Computed values

LiNbTeO6 (R3) was studied in r2SCAN, where its electron effective mass m* equals 0.66 mₑ. Within MS0, Pb₂SrS₃ (P3̄m1) is found to have an electron effective mass m* of 0.27 mₑ. Within PBEsol, Cs2Y2CaMgSe6 (Amm2) is found to have an electron effective mass m* of 0.81 mₑ. Within r2SCAN, Sc₄S₃O₄ (Amm2) (remark: doubtful) is found to have an electron effective mass m* of 0.33 mₑ. silver dithionate (AgSO₃) (P2₁/m) was studied in HSEsol, where its electron effective mass m* equals 0.95 mₑ. magnesium selenate (MgSeO₄) (I4̄) was studied in HSE06, where its electron effective mass m* equals 0.62 mₑ. Within r²SCAN+D3(BJ), ZnAl2TiO6 (R3) (remark: doubtful) is found to have an electron effective mass m* of 3.26 mₑ. LiNbRhTl (F4̄3m) was studied in MS1 (remark: doubtful), where its electron effective mass m* equals 0.71 mₑ. Ra2Mg4Se3S3 (C2) was studied in r2SCAN, where its electron effective mass m* equals 0.42 mₑ. Within PBEsol, aluminum vanadate (AlVO₄) (P2/c) is found to have an electron effective mass m* of 1.90 mₑ. Within r2SCAN, RbYIn₂Cl₆ (R3) is found to have an electron effective mass m* of 1.08 mₑ. Within PBEsol, Ca2Zn2OSe2F2 (I4/mmm) is found to have an electron effective mass m* of 0.35 mₑ. BaSr2TiSn2O9 (P3m1) was studied in r2SCAN, where its electron effective mass m* equals 1.09 mₑ. Within MS0, Sn₂TeSe₂S₄ (C2) is found to have an electron effective mass m* of 0.55 mₑ. Within PBEsol, ordered CsHgBrI₁.₅Cl₀.₅ (Pm) is found to have an electron effective mass m* of 0.55 mₑ. PbAt₂ (P6₃mc) was studied in mTASK, where its electron effective mass m* equals 0.30 mₑ. Within r2SCAN, RbLi₂InBrCl₅ (P1) is found to have an electron effective mass m* of 0.86 mₑ. Within PBEsol+D3(BJ), NaAgTe (Cmme) (remark: doubtful: it relaxed to a cell whose proportions differ from the given one's by over 8%) is found to have an electron effective mass m* of 0.35 mₑ. BaCaTi2O6 (R3) was studied in LDA+U (remark: doubtful), where its electron effective mass m* equals 3.78 mₑ. KCd₂InTeSe₃ (Cm) was studied in PBEsol, where its electron effective mass m* equals 0.11 mₑ. ordered Mg₀.₂₅Cd₀.₂₅Zn₀.₅Se₀.₇₅S₀.₂₅ (Cm) was studied in r2SCAN, where its electron effective mass m* equals 0.16 mₑ. MgB₂SeS₃ (Cm) was studied in r²SCAN+D3(BJ)-ATM, where its electron effective mass m* equals 0.59 mₑ. Within r2SCAN, Cd2SnSiAs4 (I-4) is found to have an electron effective mass m* of 0.04 mₑ. diphosphorus trisulfide (P₂S₃) (Pnma) was studied in rVV10, where its electron effective mass m* equals 0.35 mₑ.